[AM05] TaSbS5 (I4mm), at 20 GPa: density of states within about 0.2 eV of the Fermi level = 0.543 states/eV per atom
[LDA (VWN)] CaPd2Cd (Fm-3m): density of states within about 0.2 eV of the Fermi level = 0.442 states/eV per atom, mean Fermi velocity = 6.904 10⁵ m/s
[WC] NiCu2Al (Cmmm), +3% biaxial strain in the (010) plane: density of states within about 0.2 eV of the Fermi level = 0.543 states/eV per atom, mean Fermi velocity = 4.678 10⁵ m/s
[DFT-PBEsol] VZrSe4, 2D form, +2.4% biaxial strain in its plane: density of states within about 0.2 eV of the Fermi level = 0.624 states/eV per atom, spin polarisation near the Fermi level = 87.80 %, largest spin moment on one atom = 1.172 μB
[DFT-r2SCAN] LiAlPCl (P63mc): density of states within about 0.2 eV of the Fermi level = 0.350 states/eV per atom
[DFT-PBE] WReO6 (P4/mmm), -0.75% biaxial strain in the (001) plane: density of states within about 0.2 eV of the Fermi level = 0.167 states/eV per atom, energy relative to the unstrained cell = 3.332 meV/atom, mean in-plane stress, positive in tension = -5.114 GPa
[DFT-PBEsol] RuPd (R-3m): density of states within about 0.2 eV of the Fermi level = 1.413 states/eV per atom, mean Fermi velocity = 3.841 10⁵ m/s
[MS2] Pb2ZnReO6 (Fm-3m): density of states within about 0.2 eV of the Fermi level = 0.379 states/eV per atom, spin polarisation near the Fermi level = 53.46 %, largest spin moment on one atom = 0.590 μB